ScInAl2S6 (No. 146) was studied in MACE-MPA-0 (machine-learned potential), where its formation energy equals -1.07 eV per atom.

TaPO (No. 14) was studied in r²SCAN, where its volume equals 14.4 Å³ per atom.